Simulation summary

SevenNet-l3i5 (machine-learned potential) gives O4TiV (P-42_1m, tetragonal) (+1.5% [110] uniaxial strain) a volume of 10.6 A^3/atom.